Calculated properties

When MoRu2Ni [P-6m2] (P = 1.5 GPa) is calculated with DFT (PBEsol), the resistivity from phonons at 300 K (in the basal plane) is 22.24 μΩ cm, the resistivity from phonons at 300 K (along c) is 28.99 μΩ cm, the electron-phonon coupling constant λ is 0.718 and the electrons' mean free path at 300 K is 2.734 nm. We ran DFT (r2SCAN) on ordered Zr0.5Ti0.5NbN [Pm] (in the ZrTiMo2N2 lattice) and found that its mean distance to the nearest neighbour is 2.110 Å and its mean distance from the Nb site to its 3 nearest neighbours is 2.144 Å. We ran r²SCAN+rVV10 on Fe2CoPt3 [P2/m] and found that its density of states within about 0.2 eV of the Fermi level is 0.598 states/eV per atom, its spin polarisation near the Fermi level is -56.78 % and its largest spin moment on one atom is 3.324 μB. When BaMg2Cu2 [I4/mmm] is calculated with hybrid DFT (HSE06), the volume is 24.5 Å³ per atom. When Pb2Fe2OS2F2 [I4/mmm] (-3% biaxial strain in the (001) plane) is calculated with DFT (PBEsol), the density of states within about 0.2 eV of the Fermi level is 0.580 states/eV per atom, the spin polarisation near the Fermi level is -25.95 %, the largest spin moment on one atom is 2.650 μB, the energy relative to the unstrained cell is 15.26 meV/atom and the mean in-plane stress, positive in tension is -4.894 GPa. We ran hybrid DFT (HSE06) on YZnNiSn2 [I-4m2] and found that its density of states within about 0.2 eV of the Fermi level is 0.184 states/eV per atom. Experiment gives SiC (F-43m) an electronic permittivity of 6.52 (3C, index squared extrapolated to zero photon energy, refractive index extrapolation) and a refractive index of 2.65 (cubic, at 589 nm). Experiment gives SiC (moissanite, P63mc) a size of the birefringence of 0.043 (synthetic). We ran DFT (r2SCAN) on beta-SiC and found that its mean electronic relative permittivity is 6.521, its long-wavelength refractive index (mean over directions) is 2.554 and its birefringence (extraordinary less ordinary index) is 0.000. We ran hybrid DFT (HSE06) on TiPd5Sb [P4/mmm] and found that its lowest optical phonon at the zone centre (negative if imaginary) is 98.08 cm⁻¹. We ran hybrid DFT (HSE06) on TiV2MoO6 [R3] (+2.4% biaxial strain in the (11-20) plane) (remark: doubtful) and found that its largest spin moment on one atom is 2.256 μB. We ran DFT (r2SCAN) on Ag2CdZrO4 [I-4] (remark: without LO-TO splitting) and found that its top optical phonon is 697 cm⁻¹. We ran r²SCAN+D3(BJ) on O [P4_2/mnm] (P = 4.5 GPa) and found that its largest spin moment on one atom is 0.657 μB. When CsCl3 [R-3m] is calculated with AM05, the hole mass (harmonic mean over directions) is 4.831 m_e.